Calculated properties

Hf6PdGa2 (P-62m), (10-10) surface, 20.2 Å film
functional: r2SCAN+SOC
remark: doubtful: it includes the strain energy of another functional's geometry
surface energy: 2.11 J/m²

Nb2Mo2O11 (R-3m), atomically thin sheet, 2 layers
functional: HSE12
mean electron mass: 0.55 electron masses

Pt2B, film, in (010) orientation,, about 8 Å thick, with Ni for the outermost Pt
functional: DFT (r2SCAN)
work function: 4.65 eV

alpha-PbO2 (Pbcn), Pt substituting for Pb, 1 in 8
functional: DFT (PBEsol)
substitution energy: 1.00 eV

Ga2AlInAs3Sb (Cm)
functional: PBEsol+D3(BJ)
remark: doubtful: it includes the strain energy of another functional's geometry
energy of mixing from Ga2Al2As3Sb and Ga2In2As3Sb in the Cmm2 structure: 3.537 meV/atom

2H-WTe2 (P63/mmc), Cr substituting for W, 1 in 8
functional: r2SCAN+rVV10
calculated widest gap near the Fermi level: 0.690 eV
calculated gap between filled and empty levels: 0.690 eV
measured: WTe2 (1T', 6-layer polytype): band gap 0.06 eV (quantum spin Hall monolayer on bilayer graphene/6H-SiC, ARPES)

AgInP2Se6 (P-31c), atomically thin sheet, 1 layer
functional: HISS
electron affinity: 4.05 eV

Fe6GaAl (P4/mmm)
functional: DFT (PBEsol)
bulk modulus: 184 GPa

Na2SVO4F3 (P-1), neutral Na vacancy (next to 2 F and 5 O), 44-atom cell, from the pure elements
functional: hybrid DFT (HSE06)
remark: doubtful: it includes the strain energy of another functional's geometry
defect formation energy: 4.59 eV

LaRhNiGa2 (P4/nmm), neutral Ga vacancy (5-fold site), 30-atom cell
functional: HISS
density of states within about 0.4 eV of the Fermi level: 0.392 states/eV per atom

Zr2Ti3N5 (Immm), (010) surface, 4.4 Å film
functional: DFT (r2SCAN)
remark: doubtful
density of states within about 0.2 eV of the Fermi level: 0.487 states/eV per atom

CaYO2Cl (C2/m), S_Cl, 1 in 6
functional: DFT (r2SCAN)
substitution energy: 3.13 eV

orthorhombic MnNiGe (Pnma), (010) surface, 7.3 Å film
functional: N12
net moment: 1.17 μB per atom

K3ZrNb2O9 (P-3m1), Sb substituting for Nb, 1 in 6
functional: DFT (r2SCAN)
lattice constant a: 5.734 Å
lattice constant c: 7.029 Å
mean distance from the doped site to its 6 nearest neighbours: 1.988 Å
change in volume per atom: -0.265 %

W2MoVS8 (Imm2), neutral S vacancy (site 4 of 4), 24-atom cell
functional: HSE06+D3(BJ)
net spin moment of the cell: 1.909 μB
largest spin moment on one atom: 1.118 μB

TiMo7 (R-3m), neutral Ti vacancy, 32-atom cell
functional: DFT (r2SCAN)
density of states within about 0.4 eV of the Fermi level: 0.634 states/eV per atom

ZrPdSb (Pnma), V_Pd^0, 24-atom cell, from the pure elements
functional: PET-MAD-S 1.6 (machine-learned potential)
defect formation energy: 0.78 eV

Cs2VCl4Br2 (I4/mmm), (100) surface, 11.0 Å film
functional: MACE-MPA-0 (machine-learned potential)
surface energy: 0.06 J/m²

CV2 (P-3m1), P_C, 1 in 9
functional: HISS
density of states within about 0.4 eV of the Fermi level: 0.350 states/eV per atom

HfPdCu (I4mm), (110) surface, 9.5 Å film
functional: AM05
calculated band gap: 0.00 eV

WRh3 (P63/mmc), Mo_W, 1 in 6
functional: SOGGA
remark: doubtful: it includes the strain energy of another functional's geometry
substitution energy: 0.11 eV

Y3InS (Cmcm), (100) surface, 7.8 Å film
functional: DFT (r2SCAN)
surface energy: 1.18 J/m²

YCu4Al2 (I4/mmm), (101) surface, 11.9 Å film
functional: vdW-DF3-opt2
work function: 4.86 eV

Hg4ZnSe2Te3 (R3m), (11-20) surface, 8.9 Å film
functional: r2SCAN+rVV10
remark: doubtful: it includes the strain energy of another functional's geometry
surface energy: 0.20 J/m²